DFT results

formula, case, functional, remark, surface stress along the cell's 5.06 Å edge (positive if tensile) [N/m], surface stress perpendicular to the cell's 5.06 Å edge (positive if tensile) [N/m], magnitude of the shear surface stress along the cell's 5.06 Å edge [N/m]
"slab model of the orthorhombic Pca21 ZrO2 (100) surface (free-standing, 6 cation layers)", "polar axis: c, surface substitution: O by NH, 2 per face, cell area: 26 Å²", r²SCAN+rVV10, not checked against measurements, -2.32, -2.27, 3.52
"slab model of the orthorhombic Pca21 Hf0.5Zr0.5O2 (010) surface (free-standing, 6 cation layers)", "polarization along the c axis, alternating Hf/Zr layers, coverage of 2 HF per 27 Å² on each surface", r²SCAN+rVV10, not checked against measurements, -0.99, -0.19, 0.18